Simulation summary

S4 Ta1 Tl3 in #217, Ti at the Ta position, 1 in 4 / BEEF-vdW / theoretical widest gap in the density of states around E_F: 2.597 eV / theoretical energy gap between occupied and unoccupied states: 0.000 eV; vs experiment: undoped S4 Ta1 Tl3 (I-43m): band gap 2.6 eV
Co1 Ni7 in #225 / MEAM (force field) / arithmetic mean of the Voigt and Reuss shear moduli: 94.16 GPa / E_VRH: 243.3 GPa / stiffness matrix element C11: 272.8 GPa / stiffness matrix element C12: 156.1 GPa / stiffness matrix element C44: 129.8 GPa / ω_max(Γ) of the simulation cell: 320.5 cm-1
Ir1 Rh1 Y2 in #225, Pd at the Ir position, 1 in 8 / PBEsol / ΔE_sub: -0.17 eV
Co6 Hf1 Zn5 (010) surface in #65, 6.1 Å film / HSE06 / magnetic moment: 0.79 μ_B/atom